First-principles data

We ran PBEsol on Ag2MgSnS4 (I-42m) and found that its me* is 0.11 m_e.

We ran HSE06 on AgCd2AlSe4 (P1) (P1 order with 50% unlike pairs) and found that its energy relative to the ordered Cm structure is 0.612 meV/atom.

We ran PBEsol on CuSnF6 (#87) and found that its magnetization M is 0.12 μ_B/atom.

We ran rVV10 on Ta2MoSe4Te2 (#156) (biaxially strained by +4.5% in the (0001) plane) and found that its atomic volume is 26.3 Å³ per atom.